First-principles data

VInO3 (R3c) by DFT-r2SCAN => formation energy -2.22 eV/atom
In₃GaAl₂As₅P (Cm, No. 8) by SCAN+rVV10 (remark: doubtful: it includes the strain energy of another functional's geometry) => formation energy -0.40 eV/atom
Sc₈In₂AlGa (Imm2, No. 44) by DFT-PBEsol => formation energy -0.42 eV/atom
Ti6Mo2Al3Co (Cmmm) by DFT-PBEsol => formation energy -0.36 eV/atom
MoRh (P4/mmm, No. 123) by DFT-r2SCAN => formation energy -0.19 eV/atom
ZrMo₂Se₄Te₂ (Cm, No. 8) by DFT-r2SCAN (remark: doubtful: it includes the strain energy of another functional's geometry) => formation energy -0.73 eV/atom
Ti₂TaRu₃ (Cmmm, No. 65) by DFT-r2SCAN => formation energy -0.70 eV/atom
Y₂Cr₂CSi₂ (C2/m, No. 12) by SevenNet-0 (machine-learned potential) => formation energy -0.59 eV/atom
Rh₂Pt (I4/mmm, No. 139) by mBEEF (remark: doubtful: it includes the strain energy of another functional's geometry) => formation energy -0.03 eV/atom
AsP₃ (P-1, No. 2) by DFT-PBEsol (remark: doubtful: it includes the strain energy of another functional's geometry) => formation energy 0.04 eV/atom
LaRhIn (P-62m, No. 189) by MS0 (remark: doubtful: it includes the strain energy of another functional's geometry) => formation energy -0.77 eV/atom
Co₇Ni (Fm-3m, No. 225) by DFT-PBEsol => formation energy 0.01 eV/atom
Sr₃Au₂Sn₄ (C2/m, No. 12) by DFT-PBEsol => formation energy -0.68 eV/atom
Ta₃Nb₃W (Cm, No. 8) by PET-OMAD-S (machine-learned potential) => formation energy -0.01 eV/atom
Ti₂WP₂ (P4/mbm, No. 127) by MS2 (remark: doubtful: it includes the strain energy of another functional's geometry) => formation energy -0.84 eV/atom
Nb4CoPtAl6 (P-3m1) by MS-PBEl (remark: doubtful: it includes the strain energy of another functional's geometry) => formation energy -0.60 eV/atom
Zn₆S₅Se (C2, No. 5) by PET-OMat-S (machine-learned potential) => formation energy -0.80 eV/atom
Sr2YS3 (P-3m1) by DFT-HSE06 (remark: doubtful: it includes the strain energy of another functional's geometry) => formation energy -2.25 eV/atom
HfSeTe (Pm, No. 6) by r²SCAN+D3(BJ) => formation energy -1.26 eV/atom
Ir₃Zn₇ (C2/m, No. 12) by MACE-MPA-0 (machine-learned potential) => formation energy -0.20 eV/atom
In₈Al₂AsPSb₈ (C222, No. 21) by MS-B86bl => formation energy -0.12 eV/atom
CsTl₂NbSe₄ (I-42m, No. 121) by DFT-PBEsol => formation energy -0.71 eV/atom
KSnBr₃ (Cmcm, No. 63) by PET-OMAD-S (machine-learned potential) => formation energy -1.29 eV/atom
ZrGe₅N₈ (I-4, No. 82) by PET-MAD-S 1.6 (machine-learned potential) => formation energy -0.31 eV/atom